Simulation summary

At the DFT-PBE level, the (100) facet of LaPt₂Si₂ (P4/nmm) (thickness t = 6.5 Å) shows a γ_surf of 1.22 J/m².